Formula	System	Theory	Remark	log k (base 10, k in s⁻¹) for the surface reaction from the adsorbed state at 250 °C
OH-terminated amorphous SiO2 (4.1 OH nm⁻²)	reaction O-H* + Ru(EtCp)2 → O-Ru(EtCp)* + EtCpH (Ru(EtCp)2 = bis(ethylcyclopentadienyl)ruthenium) at a full inhibitor layer of 1,2,4-triazole (bound by triazole + OH* → C2H2N3* + H2O; 3.4 per nm²), A = 1.45 nm², P = 10 Pa	transition-state theory on HSE06-D3(BJ)//r2SCAN+rVV10	not checked against measurements; from a constrained structure, not a true saddle; one patch of a glass that a learned potential made; the slab has a lower form; with estimated vibrations	-50.2
amorphous Si3N4 with 4.3 NH2 and 4.3 NH per nm²	reaction Mo(CO)6 → Mo(CO)5* + CO at a full inhibitor layer of benzotriazole (bound by benzotriazole + NH2* → C6H4N3* + NH3; 3.4 per nm²), less one molecule per cell,, 1.16 nm² cell, gas at 10 Pa	transition-state theory on rev-vdW-DF2//r2SCAN+rVV10	not checked against measurements; its edge-sharing tetrahedra may be unusually reactive; one patch of a glass that a learned potential made; the slab has a lower form; with estimated vibrations	-4.0